First-principles data

DD-RSH-CAM predicts that interstitial P in cubic La2O3 [Ia-3] has a distance from the P atom to its nearest neighbour, O (charge +5) of 1.52 Å, a distance from the P atom to its nearest neighbour, O (charge +3) of 1.59 Å, a distance from the P atom to its nearest neighbour, O (charge +1) of 1.64 Å, a distance from the P atom to its nearest neighbour, O (charge -1) of 1.73 Å and a distance from the P atom to its nearest neighbour, La (charge -3) of 2.65 Å.